Simulation summary

PET-OMAD-S (machine-learned potential) gives TaWGe<sub>2</sub> (space group #166) a lowest zone-center optical phonon frequency (negative if imaginary) of -58.38 cm^-1.

DFT-PBE predicts that 2H-CuInO<sub>2</sub> (space group #194) (+0.8% biaxial strain in the (11-20) plane) has a lowest zone-center optical phonon frequency (negative if imaginary) of 37.59 cm^-1.